Simulation summary

crystal & symmetry & functional & bulk modulus B$_{0}$ [GPa] & expt. \\
\hline
Ba2 Bi1 Mg2 O1 P1 & Cm & SevenNet-0 (machine-learned potential) & 27 & - \\
Mg1 O1 & Fm$\bar{3}$m & DFT-PBEsol & 158 & bulk modulus 160 GPa (periclase, isothermal) \\